cobalt monosilicide (P2₁3), unsupported nanowire of diameter 0.78 nm with its axis along [100], made, 20 atoms per unit cell, composition Co₁₀Si₁₀ / RPBE on rescaled r2SCAN geometries (remark: functionals differ widely on its moments) / lowest site magnetic moment (largest moment taken as positive) -0.48 μ_B / sum of local magnetic moments per 20-atom cell 0.30 μ_B